{"compound": "LaPd₂SbP", "space_group": "P4/nmm", "system": "(1 0 0) surface plane, LaPd₂SbP termination above LaPd₂SbP", "method": "DFT (r2SCAN)", "work function [eV]": 4.13}
{"compound": "NdNiC₂", "space_group": "Amm2", "system": "(1 0 0) surface plane, NiC₂ termination above Nd", "method": "DFT (r2SCAN)", "work function [eV]": 5.29}
{"compound": "SrZrAs₂", "space_group": "R3̄m", "system": "(101̄1) surface plane, half a layer of Sr termination above As", "method": "r2SCAN+rVV10", "work function [eV]": 3.08}
{"compound": "Gd₂Ni₂In", "space_group": "Cmmm", "system": "(0 0 1) surface plane, half a layer of Gd termination above Ni₂In", "method": "DFT (r2SCAN)", "work function [eV]": 3.06}